According to PBEsol, the [11-2]-oriented open step edge on the (111) face of Pt (platinum) in #225 (non-reconstructed (465) vicinal slab, 1 ML step height, 13.8 Å terrace width) (remark: such dipoles came out smaller than the few measured ones) has a step dipole moment per period (positive if it lowers the work function) of 0.213 D.